First-principles data

RPBE on r2SCAN geometries gives dissolved Sc in OsAl [Pm-3m] (rich limits set by the pure elements or spontaneous vacancies, ignoring other compounds) (remark: the same calculation in r2SCAN missed its lab check; this route is in doubt) an equilibrium activation energy Q for diffusion via Os vacancies in the Os-rich limit, measured from its lowest-energy site of 4.42 eV, an Os-rich equilibrium activation enthalpy of diffusion via V_Al, with its most stable site as the zero of energy of 5.59 eV, an Al-rich equilibrium activation enthalpy of diffusion via V_Os, with its most stable site as the zero of energy of 3.06 eV and an equilibrium activation energy Q for diffusion via Al vacancies in the Al-rich limit, measured from its lowest-energy site of 7.13 eV.